Calculated properties

| compound | space group | theory | reflectance (450 nm) [%] | reflectance (550 nm) [%] | reflectance (633 nm) [%] | reflectance (650 nm) [%] |
|---|---|---|---|---|---|---|
| La2Pd3GeSi4 | P-4m2 | DFT-r2SCAN | 50 | 51 | 54 | 54 |
| Sc7As2Te2 | Imm2 | DFT-r2SCAN | 33 | 36 | 39 | 39 |
| Zr10Sn7 | P-31m | DFT-r2SCAN | 44 | 46 | 48 | 48 |
| Cu6AlSn | P-6m2 | DFT-r2SCAN | 52 | 41 | 68 | 74 |